DFT results

CoNi₂Cu₅ [C2/m]; MACE-MPA-0 (machine-learned potential); B0: 149 GPa